orthorhombic disilicon dinitride oxide, Al hopping between interstitial positions, q = +1; DFT-HSE06 (remark: this method missed its lab check); migration barrier (along [0 0 1]) 0.56 eV